Simulation summary

- NiRu5Al6 (Immm): r2SCAN meta-GGA absorption cross section per unit volume of a small sphere in water from 400 to 700 nm 21 μm²/μm³, absorption cross section per unit volume of a small sphere in water from 700 to 1350 nm 9.5 μm²/μm³
- Ag4InAl2 (P3m1): r2SCAN meta-GGA absorption cross section per unit volume of a small sphere in water from 400 to 700 nm 9.3 μm²/μm³, absorption cross section per unit volume of a small sphere in water from 700 to 1350 nm 2.9 μm²/μm³
- Sr2Zn5Al3 (P-4m2): r2SCAN meta-GGA absorption cross section per unit volume of a small sphere in water from 400 to 700 nm 16 μm²/μm³, absorption cross section per unit volume of a small sphere in water from 700 to 1350 nm 5.4 μm²/μm³
- Sc2ZrRh3Ge3 (Amm2): r2SCAN meta-GGA absorption cross section per unit volume of a small sphere in water from 400 to 700 nm 13 μm²/μm³, absorption cross section per unit volume of a small sphere in water from 700 to 1350 nm 5.6 μm²/μm³